Computed values

[GGA-PBEsol] (101)-oriented alpha-cristobalite SiO2 with 4.9 Q3 Si-OH surface sites per nm², band of the bend of CH bonded to two C and Hf (mixed with the C-C stretch of CH bonded to two C and Hf; umbrella of CH3 bonded to N; the highest in wavenumber of 6 such; 3 modes per cell) at the reacting site before the step O-Hf(C5H5)(NMe2)(OH)* + H2O → O-Hf(C5H5)(OH)2* + HNMe2 (earlier: HfCp(NMe2)3 binds at O-H and loses NMe2 as HNMe2, then H2O replaces the grafted group's NMe2 with OH, releasing HNMe2), 1.6 nm² cell (remark: not checked against measurements): infrared intensity (per cell, field normal to the surface) = 1.2 km/mol
[r²SCAN+rVV10] β-Si3N4(10-10) surface terminated with 4.5 NH2 and 4.5 NH per nm², band of the N-H stretch of weakly hydrogen-bonded NH bonded to two Si (3 modes per cell) at the reacting site after the step N-H* + HfCl4 → N-HfCl3* + HCl, 1.3 nm² cell (remark: not checked against measurements; the product may have lower forms): infrared intensity (per cell, field normal to the surface) = 110 km/mol
[rev-vdW-DF2] Si(100)-(2×1), with one OH and one H on each dimer, and every OH on the same side of the row, band of the Si-O stretch of O bonded to Hf and Si (mixed with the antisymmetric Hf-O stretch of O bonded to Hf and Si; the lower in wavenumber of 2 such; one mode per cell) at the reacting site after the step O-H* + O-HfCl3* → (O)2HfCl2* + HCl (earlier: HfCl4 binds at O-H and loses Cl as HCl), 1.2 nm² cell (remark: not checked against measurements; the product may have lower forms): infrared intensity (per cell, field normal to the surface) = 0.6 km/mol
[rev-vdW-DF2] p(2×2)-O on Ru(0001) at a quarter monolayer in hcp hollows, band of the antisymmetric C-H stretch of CH3 bonded to Pt (6 modes per cell) at the reacting site after the step Pt(MeCp)Me3 → C9H15Pt* + H* (Pt(MeCp)Me3 dissociates at a C-H bond of the ring's methyl), 1.0 nm² cell (remark: not checked against measurements; the product may have lower forms): infrared intensity (per cell, field normal to the surface) = 40 km/mol
[r²SCAN+rVV10] amorphous InGaZnO4 surface model (OH coverage = 6.9 nm⁻²), band of the bend of OH bonded to Ga and In (mixed with the Si-O stretch of O bonded to Ga and Si; one mode per cell) at the reacting site after the step O-H* + O-SiH3* → (O)2SiH2* + H2 (earlier: SiH3(NiPr2) binds at O-H and loses NiPr2 as HNiPr2), 1.2 nm² cell (remark: not checked against measurements; one small patch, and a learned potential made the glass; the product may have lower forms): infrared intensity (per cell, field normal to the surface) = 13 km/mol